orthorhombic ZrP₂S₆ (Fdd2), (100) biaxial strain, ε = +1.2% / PBEsol / electron effective mass m* 1.63 m_e
Sr2H3I (P-3m1), -1% uniaxial strain along [1-100] / r2SCAN (remark: doubtful) / electron effective mass m* 0.57 m_e
tetragonal MgLaYO₄ (I4mm), keeping the MgLaScO₄ lattice / r2SCAN / electron effective mass m* 0.53 m_e
double perovskite Ba₂YNbO₆, -4.5% uniaxial deformation along [111], cell otherwise fixed / PBEsol / electron effective mass m* 0.60 m_e
tetragonal ordered Si₀.₅Sn₀.₅O₂ (P-4m2) / WC / electron effective mass m* 0.23 m_e
monoclinic ordered CdSe₀.₇₅Te₀.₂₅ (Cm), under +1.12% shear between [010] and [100] / r2SCAN / electron effective mass m* 0.09 m_e
ordered WSe₁.₅Te₀.₅, nanosheet, +3.2% equibiaxial in-plane strain / LDA / electron effective mass m* 0.27 m_e
tetragonal CdP₂ (I4₁22) / PBEsol / electron effective mass m* 0.29 m_e
tetragonal LiPZr₂O₆ (P4/mmm) / mBJ / electron effective mass m* 0.64 m_e
orthorhombic Zn₃SSe₂ (Cmc2₁) / PBEsol / electron effective mass m* 0.12 m_e
BaAl2SnO6 (R32) / WC (remark: doubtful: the gap is so narrow that the bands may be inverted) / electron effective mass m* 0.18 m_e
rutile-type NiF₂ / r2SCAN / electron effective mass m* 2.18 m_e
rhombohedral AuBiSSe (R3m), at p = 3 GPa / rSCAN / electron effective mass m* 0.22 m_e
monoclinic ordered Ge₀.₂₅Si₀.₇₅O₂ (C2/m) / PBE+D3(BJ) / electron effective mass m* 0.44 m_e
Sn2Sc2SeTe4 (Cm) / mBJ / electron effective mass m* 0.84 m_e
Ge4SnSiN8 (R3m), -0.5% biaxial strain in the (0001) plane / PBEsol / electron effective mass m* 0.40 m_e
rhombohedral Mg₂NCl (R-3m) / LDA / electron effective mass m* 0.23 m_e
matlockite (PbFCl) (P4/nmm), at p = 4 GPa / PBE / electron effective mass m* 0.40 m_e
orthorhombic InGa₂PAs₂ (Imm2), (001)-plane biaxial strain: -3%, cell clamped out of plane / PBEsol / electron effective mass m* 0.05 m_e
trigonal ordered GaSe₀.₅S₀.₅ (P3m1), (0001) biaxial strain, ε = -1.5% / optB88-vdW (remark: doubtful) / electron effective mass m* 0.40 m_e
monoclinic SnMgO₂ (P2₁/m) / LDA / electron effective mass m* 0.64 m_e
rhombohedral double perovskite Ba₂BiTaO₆, uniaxial strain ∥ [0001]: +1% / optB88-vdW / electron effective mass m* 0.47 m_e
In2TeSe, sheet, +2% biaxial strain in its plane / LDA / electron effective mass m* 0.37 m_e
CdZnS2 (P63mc) / GLLB-SC / electron effective mass m* 0.18 m_e
WMoS2Te2, sheet, +1% biaxial strain in its plane / PBEsol / electron effective mass m* 0.45 m_e
monoclinic ordered Ga₀.₈Al₀.₂P (Cm), (001)-plane biaxial strain: +2%, cell clamped out of plane / PBE (remark: doubtful) / electron effective mass m* 0.21 m_e
RbBr (Fm-3m), on the lattice of KBr / PBE+D3 / electron effective mass m* 0.37 m_e
Rb2CaH4 (I4/mmm), -2% biaxial strain in the (110) plane / mBJ (remark: doubtful) / electron effective mass m* 1.03 m_e
trigonal CaMg₂PBi (P3m1), (11-20) biaxial strain, ε = +2.4% / WC (remark: doubtful) / electron effective mass m* 0.11 m_e
HfWO5 (I4mm) / PBE / electron effective mass m* 0.46 m_e
rhombohedral ordered Hf₀.₄Zr₀.₆O₂ (R-3m), -3% uniaxial deformation along [0001], cell otherwise fixed / PBE / electron effective mass m* 0.88 m_e
lonsdaleite (C) (P6₃/mmc), (0001)-plane biaxial strain: +1.6%, cell clamped out of plane / revPBE+D3(BJ) / electron effective mass m* 0.36 m_e; vs expt.: unstrained C (diamond, Fd-3m): electron mass = 0.386 m_e (single crystal, conductivity, time-resolved cyclotron resonance)